Calculated properties

amorphous SiO2 with a surface OH density of 4.1 nm⁻², band of the O-H stretch of hydrogen-bonded OH bonded to Si (the highest in wavenumber of 3 such; one mode per cell) at the reacting site before the step O-H* + (O)2Hf(NEtMe)2* → (O)3Hf(NEtMe)* + HNEtMe (earlier: Hf(NEtMe)4 binds at O-H and loses NEtMe as HNEtMe, then the grafted group loses NEtMe as HNEtMe to another O-H), 1.5 nm² per periodic cell by PBEsol (remark: not checked against measurements; one small patch, and a learned potential made the glass; rough, from few k-points) → IR intensity per cell summed over both in-plane directions 1300 km/mol